First-principles data

HgBrF (space group Pmmn) by derived from perturbation theory for the dielectric response (r²SCAN) => in-plane birefringence 0.504
Li2(NH3)CN2 (space group P1) by derived from perturbation theory for the dielectric response (r²SCAN) => in-plane birefringence 0.250
NbSe2I2 (space group P-1) by derived from perturbation theory for the dielectric response (r²SCAN) => in-plane birefringence 0.081